Calculated properties

compound  space group  system  theory  remark  result
Ru₂YbSi₂  I4/mmm, tetragonal  -  MACE-MPA-0 (machine-learned potential)  -  lowest optical phonon at the zone centre (negative if imaginary) 81.14 cm⁻¹
BiIn₄  P-3m1, trigonal  -0.8% axial strain in the [1-100] direction  DFT-r2SCAN  -  lowest optical phonon at the zone centre (negative if imaginary) 14.66 cm⁻¹
W₂TiC₂  Immm, orthorhombic  -  DFT-HSE06  -  lowest optical phonon at the zone centre (negative if imaginary) 159.7 cm⁻¹
In₄PAs₂Sb  R3m, rhombohedral  -  DFT-r2SCAN  -  lowest optical phonon at the zone centre (negative if imaginary) 31.79 cm⁻¹; mean lattice thermal conductivity at 300 K 12.87 W/(m K); lattice thermal conductivity across the c axis at 300 K 14.14 W/(m K); mean lattice thermal conductivity at 300 K with a single isotope of each element 12.91 W/(m K)
Ga₃InPSb₃  P3m1, trigonal  +1% axial strain in the [0001] direction  DFT-r2SCAN  -  lowest optical phonon at the zone centre (negative if imaginary) 32.76 cm⁻¹
Ta2Ni3Rh  R-3m  -  DFT-r2SCAN  -  lowest optical phonon at the zone centre (negative if imaginary) -26.04 cm⁻¹
In₂Pb₃O₅Se  P4/mmm, tetragonal  -  HSE12s  -  lowest optical phonon at the zone centre (negative if imaginary) -157.8 cm⁻¹
LuYPSbO₈  I-4m2, tetragonal  -  DFT-r2SCAN  -  lowest optical phonon at the zone centre (negative if imaginary) 87.40 cm⁻¹; mean electronic relative permittivity 3.408; long-wavelength refractive index (mean over directions) 1.846
W₂V  P-3m1, trigonal  -  DFT-PBEsol  -  lowest optical phonon at the zone centre (negative if imaginary) 166.0 cm⁻¹; resistivity from phonons at 300 K (in the basal plane) 4.516 μΩ cm; resistivity from phonons at 300 K (along c) 3.941 μΩ cm; electron-phonon coupling constant λ 0.185; electrons' mean free path at 300 K 20.59 nm
AlAu₄Ti  Cmmm, orthorhombic  -  DFT-HSE06  -  lowest optical phonon at the zone centre (negative if imaginary) 36.41 cm⁻¹
COS  R3m  at 3 GPa  HSE06+D3  -  lowest optical phonon at the zone centre (negative if imaginary) 142.7 cm⁻¹
LiAuPtTi  I-4m2, tetragonal  keeping the TiPtAuCu lattice  DFT-r2SCAN  -  lowest optical phonon at the zone centre (negative if imaginary) 78.10 cm⁻¹; resistivity from phonons at 300 K (in the basal plane) 24.23 μΩ cm; resistivity from phonons at 300 K (along c) 63.35 μΩ cm; electron-phonon coupling constant λ 0.158; electrons' mean free path at 300 K 16.67 nm
In₂AuSrGe  I4mm, tetragonal  uniaxial [110] strain of +1%, laterally clamped  DFT-r2SCAN  -  lowest optical phonon at the zone centre (negative if imaginary) 51.14 cm⁻¹
Pb₄SiGe₃  P3m1, trigonal  -  DFT-PBEsol  -  lowest optical phonon at the zone centre (negative if imaginary) 22.14 cm⁻¹
MgSrBaTeO₆  Cm, monoclinic  -  DFT-r2SCAN  doubtful  lowest optical phonon at the zone centre (negative if imaginary) 47.18 cm⁻¹; mean electronic relative permittivity 3.600; long-wavelength refractive index (mean over directions) 1.897
Cd4SSe3  R-3m  -  PET-OMat-S (machine-learned potential)  -  lowest optical phonon at the zone centre (negative if imaginary) -36.31 cm⁻¹
AlIn₃NP₃  Cm, monoclinic  shear strain of +1.8% between the [001] and [010] directions  MACE-MPA-0 (machine-learned potential)  -  lowest optical phonon at the zone centre (negative if imaginary) 57.74 cm⁻¹
Ba₂Sb₂O₇  Imma, orthorhombic  -  DFT-r2SCAN  -  lowest optical phonon at the zone centre (negative if imaginary) 41.97 cm⁻¹
In₅NP₂As₂  R3m, rhombohedral  (0001)-plane biaxial strain: -0.8%  DFT-r2SCAN  -  lowest optical phonon at the zone centre (negative if imaginary) 32.86 cm⁻¹
MoWTa₂P₄  P3m1, trigonal  -  DFT-PBEsol  -  lowest optical phonon at the zone centre (negative if imaginary) 98.76 cm⁻¹; resistivity from phonons at 300 K (in the basal plane) 30.21 μΩ cm; resistivity from phonons at 300 K (along c) 29.02 μΩ cm; electron-phonon coupling constant λ 0.447; electrons' mean free path at 300 K 5.253 nm
AlGa₅N₂P₄  P3m1, trigonal  (11-20)-plane biaxial strain: -1.6%  DFT-PBEsol  -  lowest optical phonon at the zone centre (negative if imaginary) 48.06 cm⁻¹
Al₄P₂AsSb  P3m1, trigonal  -  PET-OMat-S (machine-learned potential)  -  lowest optical phonon at the zone centre (negative if imaginary) 50.95 cm⁻¹
BiAgSrBa  F-43m, cubic  -  DFT-HSE06  -  lowest optical phonon at the zone centre (negative if imaginary) 53.96 cm⁻¹
Ba₄PTe₂I  I4/mmm, tetragonal  -  DFT-PBEsol  -  lowest optical phonon at the zone centre (negative if imaginary) 36.69 cm⁻¹